DFT results

Q: What does r2SCAN give for a Ga atom (bonded to 4 O; 3.88 Å from the defect) at an O vacancy holding two H (charge +2; as one H on metal and a hydroxyl; the missing O was bonded to 1 In and 2 Ga; nearest metals Ga at 1.7 Å, In at 2.2 Å, Ga at 2.5 Å, Zn at 3.0 Å and Ga at 3.5 Å) in InGaZnO<sub>4</sub> (amorphous, low density, 5.53 g/cm³) (remark: such values missed their lab check; a learned potential made the glass)?
A: The NQCC C_Q for Ga-71 is -10.3 MHz and the quadrupolar asymmetry parameter η<sub>Q</sub> is 0.53.